| crystal | space group | case | experiment | theory | remark | result |
|---|---|---|---|---|---|---|
| normal spinel magnesium orthostannate | - | - | - | HSE06 | - | bulk modulus K 160 GPa |
| GeI2La2 | R-3m, no. 166 | nanosheet, 2-layer | - | r2SCAN+D3(BJ)-ATM | doubtful | hole conductivity effective mass (directional harmonic mean) 0.435 m0 |
| Sb3Sc10Te3 | P-62m, no. 189 | chlorine-on-tellurium substitution, on 1 of 6 sublattice sites | - | PET-OMAD-S (machine-learned potential) | - | substitution energy E_sub 0.77 eV |
| OSrTeZn(100) slab | Cmc2_1, no. 36 | t_film = 8.5 Å | - | r2SCAN | - | EA 2.35 eV |
| Ir2RhSc4(0001) slab | R-3m, no. 166 | t_film = 21.9 Å | - | PBEsol | - | density of electronic states g(E) within roughly 0.2 eV on either side of the Fermi level 0.530 states/eV per atom |
| Au2BaGa2 | I4/mmm, no. 139 | neutral hydrogen in an interstitial position, 25-site supercell | - | r2SCAN+SOC | - | density of electronic states g(E) within roughly 0.4 eV on either side of the Fermi level 0.456 states/eV per atom |
| HfTiMnRh | P4mm | (110) surface, 8.7 Å film | - | r2SCAN | doubtful | mean nearest-neighbour (NN) spacing 2.607 Å; film thickness (nucleus to nucleus) 6.978 Å; shortest interatomic distance 2.530 Å |
| Al3PSb2 | Pm | Te substituting for Sb (site 4 of 4), 1 in 16 | - | HSE06 | - | calculated largest energy gap near the Fermi level 1.232 eV; calculated energy of the lowest unoccupied state relative to the highest occupied state 0.000 eV |
| orthorhombic barium titanate | - | indium-on-titanium substitution, on 1 of 8 sublattice sites | BaTiO3 (P4mm): band gap 3.3 eV (n-type) | HSE06 | - | calculated largest energy gap near the Fermi level 3.745 eV; calculated energy of the lowest unoccupied state relative to the highest occupied state 0.000 eV; maximum local spin moment 0.109 Bohr magnetons |
| O5TaV | Pnma, no. 62 | aluminum-on-vanadium substitution, on 1 of 4 sublattice sites | - | PBEsol | doubtful: the cell isn't fully relaxed | net spin magnetic moment per cell 1.5 Bohr magnetons; maximum local spin moment 0.230 Bohr magnetons |
| BaRh6Si4 | P-6m2, no. 187 | tin-on-silicon substitution (9-fold site), x_Sn = 25% | - | WC | - | density of electronic states g(E) within roughly 0.4 eV on either side of the Fermi level 0.405 states/eV per atom |
| Pd4PtTa2(100) slab | C2/m, no. 12 | t_film = 8.9 Å | - | LDA | - | work function Φ 4.58 eV |
| Ti4C2GeSn | P-6m2 | - | - | PBEsol | - | C33 300.1 GPa; C44 118.2 GPa; ν (Hill average) 0.214; polycrystalline longitudinal elastic wave velocity v_l 7.082 km s⁻¹; shear sound speed (polycrystalline) 4.270 km s⁻¹; Debye temperature from elastic wave velocities 586.5 K |
| GePbRb2Se4Sn | Cm, no. 8 | - | - | PET-OMat-S (machine-learned potential) | - | polycrystalline shear modulus in the Voigt-Reuss-Hill approximation 9.26 GPa; E_VRH 23.88 GPa; ω_max(Γ) of the simulation cell 213.8 1/cm; ΔH_mix relative to Rb2PbSn2Se4 (C2/m) and Rb2PbGe2Se4 (C2/m) -2.112 meV per atom; ν (Hill average) 0.290; polycrystalline longitudinal elastic wave velocity v_l 2.504 km s⁻¹ |
| BaMn3O6 | C2/m, no. 12 | carbon-on-oxygen substitution (site 6 of 7), on 1 of 24 sublattice sites | - | r2SCAN | not the ground state | a 20.80 Å; unit-cell edge length b 3.946 Å; lattice parameter c 5.664 Å; average distance from the dopant site to its 4 nearest neighbors 1.946 Å; volume change per atom -0.519 % |
| As2LaPd2Sr(11-20) slab | P-3m1, no. 164 | t_film = 8.6 Å | - | PBEsol | - | density of electronic states g(E) within roughly 0.2 eV on either side of the Fermi level 0.811 states/eV per atom |